Computed values

According to DFT-r2SCAN, PdCo in P4/mmm, No. 123 has an average net Bader charge per Co atom of 0.39 e and an average net Bader charge per Pd atom of -0.39 e. According to DFT-r2SCAN, In₆Sr₂Ba in P6/mmm, No. 191 has an average net Bader charge per Ba atom of 1.25 e, an average net Bader charge per Sr atom of 1.41 e and an average net Bader charge per In atom of -0.68 e. At the r2SCAN+U level, CuDy₂SrO₅ in Pnma, No. 62 shows an average net Bader charge per Sr atom of 1.61 e, an average net Bader charge per Dy atom of 2.14 e, an average net Bader charge per Cu atom of 1.07 e and an average net Bader charge per O atom of -1.39 e. At the DFT-r2SCAN level, InMn₄Hf in F4̄3m, No. 216 shows an average net Bader charge per Hf atom of 1.25 e, an average net Bader charge per Mn atom of -0.25 e and an average net Bader charge per In atom of -0.27 e. According to r2SCAN+rVV10, In₂BF₅ in Cm, No. 8 has an average net Bader charge per In atom of 0.86 e, an average net Bader charge per B atom of 2.52 e and an average net Bader charge per F atom of -0.85 e. According to DFT-r2SCAN, SnGaLa₂ in P2₁/m, No. 11 has an average net Bader charge per La atom of 1.29 e, an average net Bader charge per Ga atom of -1.19 e and an average net Bader charge per Sn atom of -1.38 e. According to r2SCAN+rVV10, C₁₈H₁₀Cl₂CuN₄ in P1̄, No. 2 has an average net Bader charge per Cu atom of 1.04 e, an average net Bader charge per C atom of 0.24 e, an average net Bader charge per N atom of -1.29 e, an average net Bader charge per H atom of 0.10 e and an average net Bader charge per Cl atom of -0.64 e. According to r2SCAN+rVV10, C₃H₂CuN₇ in P2₁/c, No. 14 has an average net Bader charge per Cu atom of 0.80 e, an average net Bader charge per C atom of 1.08 e, an average net Bader charge per N atom of -0.68 e and an average net Bader charge per H atom of 0.37 e. At the r2SCAN+U+rVV10 level, Ti₂KBr₇ in P2₁/m, No. 11 shows an average net Bader charge per K atom of 0.90 e, an average net Bader charge per Ti atom of 1.78 e and an average net Bader charge per Br atom of -0.64 e. At the DFT-r2SCAN level, CuLa₃O₆ in Cmc2₁, No. 36 shows an average net Bader charge per La atom of 2.14 e, an average net Bader charge per Cu atom of 1.26 e and an average net Bader charge per O atom of -1.28 e. At the r2SCAN+rVV10 level, C₁₅H₁₉ClO₃ in P1̄, No. 2 shows an average net Bader charge per C atom of 0.20 e, an average net Bader charge per H atom of 0.04 e, an average net Bader charge per O atom of -1.19 e and an average net Bader charge per Cl atom of -0.23 e. At the DFT-r2SCAN level, IrMnSrSi₂ in I4̄m2, No. 119 shows an average net Bader charge per Sr atom of 1.35 e, an average net Bader charge per Mn atom of 0.50 e, an average net Bader charge per Ir atom of -1.66 e and an average net Bader charge per Si atom of -0.10 e.